Simulation summary

HSE gives WAlO4 (tungsten aluminum oxide) (space group Cmmm) a calculated band gap Eg of 0.00 eV.
GGA-PBEsol gives the Ag-Ti compound AgTi4 (space group R-3m) a bulk modulus B0 of 115 GPa.
HSE gives the Li-Ca-Ag-Sn compound LiCa5Ag5Sn (space group Imm2) a ΔEf of -0.30 eV/atom.
GGA-PBEsol predicts that the Au-In compound Au2In5 (space group C2/m) has a theoretical density of 9.866 g cm⁻³, a mean NN distance of 2.896 Å, a unit-cell edge length a of 6.184 Å, a unit-cell parameter b of 3.558 Å, a lattice parameter c of 14.94 Å and a β (conventional cell) of 97.59 deg.
r²SCAN gives HfPd2NiGe2 (hafnium palladium nickel germanide) (space group P-4m2) a ΔEf of -0.33 eV/atom.
rev-vdW-DF2 gives Ti2I5Br (space group Amm2) ((001) in-plane biaxial strain of +2%) (remark: doubtful: the gap is so narrow that the bands may be crossed or inverted) a calculated lowest direct bandgap of 0.059 eV.
GGA-PBEsol gives the Ti-Co-Ni-Al compound Ti2Co3Ni2Al3 (space group P4mm) (under an applied pressure of 6 GPa) a density of states within about 0.2 eV of the Fermi energy of 0.764 states/eV per atom.
r2SCAN+SOC gives CsBiSSe (space group R3m) ((0001) in-plane biaxial strain of +1.6%) an electron effective mass m* of 0.25 m_e.
r²SCAN gives CuV2O6 (copper vanadium oxide) (space group P-1) ((001) in-plane biaxial strain of -0.8%) a net magnetic moment μ of 0.11 μ_B/atom.
BEEF-vdW gives SnPtSSe3 (space group Pm) a V/N of 25.6 Å^3/atom.
N12-SX predicts that the Mg-Pd-Pt compound Mg5Pd4Pt (space group P4/mmm) (+3.38% [100]/[001] shear strain) has a calculated band gap Eg of 0.00 eV.
GGA-PBEsol gives KVN2 (space group Fd-3m) (remark: doubtful: two programs disagree under PBEsol) a ΔEf of -0.74 eV/atom.
GGA-PBEsol gives BaSrBi4O12 (barium strontium bismuth oxide) (space group C2/m) (ε_biax = +1.6% in the (001) plane, all other strains zero) a calculated band gap Eg of 1.20 eV.
SevenNet-l3i5 (machine-learned potential) gives the Ti-Co-Al compound TiCoAl (space group P-62m) a V/N of 13.4 Å^3/atom.
r2SCAN+SOC gives Mo3Se2S2Te2 (space group Cm) (under an applied pressure of 1.5 GPa) a calculated band gap Eg of 0.69 eV.
SevenNet-0 (machine-learned potential) predicts that ZrTiVSe6 (zirconium titanium vanadium selenide) (space group Cm) (remark: doubtful: it includes the strain energy of another functional's geometry) has a ΔEf of -1.03 eV/atom.
PET-MAD-S 1.6+D3(BJ) (machine-learned potential) predicts that CI3F (space group Pnma) has a V/N of 30.5 Å^3/atom.
HSE gives MgZrO3 (magnesium zirconium oxide) (space group R-3c) a ΔEf of -3.19 eV/atom.
SevenNet-0 (machine-learned potential) predicts that the Sc-Ag-Au-Al compound Sc4Ag2AuAl (space group R-3m) has an elastic stiffness coefficient c44 of 10.20 GPa, a νH of 0.427, a longitudinal sound speed in the polycrystalline material of 3.845 km/s, a polycrystalline transverse sound velocity of 1.375 km/s and a Debye temperature from elastic wave velocities of 171.6 K.
GGA-PBEsol predicts that the Yb-Pt compound YbPt5 (space group Cm) ((001) in-plane biaxial strain of +2%) has an average in-plane stress (tensile positive) of 5.953 GPa.
GGA-PBEsol predicts that the Fe-Au-Li compound Fe2Au6Li (space group C2/m) has a theoretical density of 15.56 g cm⁻³, a mean NN distance of 2.647 Å, a unit-cell edge length a of 8.393 Å, a unit-cell parameter b of 4.095 Å, a lattice parameter c of 8.256 Å and a β (conventional cell) of 102.0 deg.
GGA-PBEsol predicts that Mn5Al6 (space group Immm) has a lowest optical-branch frequency at the BZ center (negative for an imaginary mode) of 95.60 cm^-1.
PET-OMat-S (machine-learned potential) gives the Ir-Pt-Ni-Al compound IrPtNi4Al6 (space group I4mm) a bulk modulus B0 of 172 GPa.
DFT-LDA predicts that the Ti-Nb-Mn compound Ti2NbMn3 (space group P4/mmm) (uniaxial strain ∥ [001]: -1.5%) has a V/N of 12.6 Å^3/atom.